1. trigonal Cl7 Nb3 Te1 (space group P3̄m1), free-standing 2D crystal, 1 layer thick: rVV10 hole mass (harmonic mean over directions) 4.924 m_e
2. triclinic Cu2 Pd1 Pt8 (space group P1̄), neutral antisite Pd on the Cu sublattice (Pd_Cu), 33-atom supercell: r²SCAN mean outward shift of the defect site's first shell of neighbours 0.030 Å, largest shift of a host atom 0.056 Å
3. tetragonal lithium gallate (LiGaO₂) (space group I4̄2d), neutral vacant O site (Va_O), 32-atom supercell, elemental reference states: vdW-DF (remark: doubtful: it includes the strain energy of another functional's geometry) formation energy 4.14 eV
4. monoclinic Au5 Cu2(0 0 1) slab (space group C2/c), 3.6 Å slab: HSE calculated band gap 0.00 eV
5. cotunnite hafnium oxide (space group Pnma), Ru atom occupying a Hf lattice site (Ru_Hf), substituted fraction x = 1/8: HSE calculated widest gap near the Fermi level 2.225 eV, calculated gap between filled and empty levels 2.225 eV, net spin moment of the cell 2 μB; vs measured: undoped HfO2 (monoclinic, P21/c): band gap = 5.7 eV
6. RhCo5Ni2 (space group Pmmn), neutral Co-on-Ni antisite, 32-atom cell: DFT-LDA density of states within about 0.4 eV of the Fermi level 1.160 states/eV per atom, spin polarisation near the Fermi level -31.40 %, net spin moment of the cell 41.71 μB, largest spin moment on one atom 1.678 μB
7. Ti3RhZn2 (space group P4mm), neutral Ti vacancy (next to 9 Ti and 5 Zn), 24-atom cell: r²SCAN density of states within about 0.4 eV of the Fermi level 0.844 states/eV per atom
8. ZnMoO4 (space group P2/c), P substituting for O (3-fold site), 1 in 32: r²SCAN lattice constant a 4.649 Å, lattice constant b 5.847 Å, lattice constant c 4.952 Å, mean distance from the doped site to its 3 nearest neighbours 2.128 Å, change in volume per atom 2.794 %
9. cubic I6 Rb2 Re1(1 1 1) slab (space group Fm3̄m), 19.4 Å slab: r²SCAN (remark: not the ground state) electron affinity 4.26 eV
10. monoclinic As4 S3 Te3 (space group Cm), free-standing 2D crystal, 1 layer thick: DFT-LDA (remark: doubtful) ionization energy 6.08 eV
11. triclinic Cd1 O2 Sn1 (space group P1): rev-vdW-DF2 calculated widest gap near the Fermi level 0.818 eV, calculated gap between filled and empty levels 0.818 eV
12. orthorhombic Ca1 La2 Pd1 Pt2 Sn3 (space group Amm2): PET-OMat-S (machine-learned potential) bulk modulus 83 GPa